First-principles data

PET-MAD-S 1.6 (machine-learned potential) gives TiZr₂NbN₄ (#187) a shear modulus (Hill average) of 177.8 GPa, a Young's modulus (Hill average) of 427.6 GPa, an elastic constant C11 of 487.8 GPa, an elastic constant C12 of 122.2 GPa, an elastic constant C13 of 91.78 GPa and an elastic constant C33 of 571.9 GPa.
PBEsol gives wurtzite boron nitride (-2.4% equibiaxial strain in (10-10)) a shear modulus (Hill average) of 417.8 GPa, a Young's modulus (Hill average) of 957.4 GPa, an energy relative to the unstrained cell of 23.37 meV/atom, a mean in-plane stress, positive in tension of -27.61 GPa and a Poisson's ratio (Hill average) of 0.146. Experiment gives unstrained BN (cubic, F-43m) a shear modulus of 409 GPa and a Poisson's ratio of 0.12. Experiment gives unstrained BN (hexagonal, P63/mmc) a Young's modulus of 35 GPa (ceramic, hot-pressed, perpendicular direction).